## amorphous 3:1:2 indium-gallium-zinc oxide, Ga atom (neighbours O at 1.80, 1.82, 1.85 and 1.89 Å; nearest metal Zn at 2.84 Å; 2.59 Å from the defect) at interstitial H (charge 0; as H on metal; nearest metals Zn at 1.9 Å, In at 2.0 Å, Ga at 2.6 Å, In at 2.9 Å and Zn at 3.0 Å)
LAK on r2SCAN geometries results
remark: a learned potential made the glass; the structure isn't a minimum in HSE06; the isotropic part lacks core polarization; this form is never the stable one in HSE06
⁶⁹Ga isotropic hyperfine coupling constant: -34.8 MHz
smallest-magnitude principal value of the ⁶⁹Ga hyperfine tensor: -33.0 MHz
⁶⁹Ga hyperfine tensor eigenvalue of second-largest magnitude: -34.9 MHz
⁶⁹Ga hyperfine principal value (largest in magnitude): -36.6 MHz

## am-Ga<sub>2</sub>O<sub>3</sub>, Ga atom (neighbours O at 1.87, 1.90, 1.99 and 2.01 Å; nearest metal Ga at 2.75 Å; 2.1 Å from the defect) with the most spin in its sphere at interstitial H (charge 0; as a hydroxyl; nearest metals Ga at 2.1 Å, Ga at 2.5 Å, Ga at 2.6 Å, Ga at 3.0 Å and Ga at 3.0 Å)
HSE06 on r2SCAN geometries results
remark: not checked against measurements; a learned potential made the glass; it may ionize in a larger cell; this method's Ga and In couplings were 30 to 70% too small in two measured radicals; the isotropic part lacks core polarization; this form is never the stable one in HSE06
⁶⁹Ga isotropic hyperfine coupling constant: 2688 MHz
smallest-magnitude principal value of the ⁶⁹Ga hyperfine tensor: 2619 MHz
⁶⁹Ga hyperfine tensor eigenvalue of second-largest magnitude: 2620 MHz
⁶⁹Ga hyperfine principal value (largest in magnitude): 2825 MHz